Computed values

According to PBEsol+DMFT, iron(II) niobate (P4₂/mnm) has a largest lasting moment of a d shell in the paramagnet of 3.833 μB and a largest instantaneous moment of a d shell of 3.863 μB.

According to PBEsol+DMFT, Ni (Fm-3m) (-1.5% uniaxial strain along [111]) has a largest lasting moment of a d shell in the paramagnet of 0.313 μB, a largest instantaneous moment of a d shell of 1.038 μB and a mass enhancement of the quasiparticles of 2.217.

At the PBEsol+DMFT level, Ni3Sn-type Ni₃In (-0.8% uniaxial strain along [0001]) shows a largest lasting moment of a d shell in the paramagnet of 0.180 μB, a largest instantaneous moment of a d shell of 1.002 μB and a mass enhancement of the quasiparticles of 1.863.

According to PBEsol+DMFT, niobium pentaiodide (P-1) (at 6 GPa) has a largest lasting moment of a d shell in the paramagnet of 0.053 μB and a largest instantaneous moment of a d shell of 1.691 μB.